Calculated properties

* V4CoAg in P4/mmm, on the lattice of Ti4CoAg: GGA-PBEsol density of states within about 0.2 eV of the Fermi energy 1.587 states/eV per atom, spin polarisation near the Fermi level 36.67 %, highest spin magnetic moment among all atomic sites 1.006 μ_B
* FeCo₄Zn₃ in P4/mmm, No. 123: GGA-PBEsol C13 167.4 GPa, C33 230.0 GPa, C44 144.0 GPa, highest spin magnetic moment among all atomic sites 2.698 μ_B, ν_VRH 0.311, v_L (polycrystal) 5.788 km/s